Crystal & Space group & Case & Functional & Volume per atom [Å³ per atom] \\
\hline
ordered W₀.₅Mo₀.₅S₁.₅Se₀.₅ & P3m1, trigonal & - & LDA & 18 \\
δ-Al3Pd2 & P-3m1 & - & EAM (force field) & 18 \\
RuCoSnAl & P4mm, tetragonal & (001) in-plane biaxial strain of +1% & PBEsol & 14 \\
Ge9Si & R3m & -2% uniaxial strain along [11-20] & LDA & 22 \\